{"formula": "amorphous InGaZnO₄ quenched at 3 K/ps", "case": "Zn atom (bonded to 5 O; 2.37 Å from the defect) at interstitial H (charge +1; as a hydroxyl; nearest metals Zn at 2.4 Å, Zn at 2.4 Å, In at 2.5 Å, Ga at 2.6 Å and Ga at 2.9 Å)", "xc": "LAK on r2SCAN geometries", "remark": "such values missed their lab check; a learned potential made the glass; includes a lasting rearrangement of the glass", "⁶⁷Zn quadrupolar coupling constant C_Q [MHz]": -19.4}